Simulation summary

crystal & space group & theory & heat of formation [eV per atom] \\
\hline
Cu5Zn2Ga & I4/mmm & r2SCAN & -0.10 \\
La₄CoNi₃ & Pmm2, #25 & r2SCAN & -0.16 \\